{"compound": "NaSr2Ge2N2", "space_group": "P21/m", "method": "r²SCAN+rVV10", "formation energy [eV per atom]": -0.59}
{"compound": "Ba₂O₈SiTi₂", "space_group": "Pna2₁", "method": "DFT (r2SCAN)", "formation energy [eV per atom]": -3.30}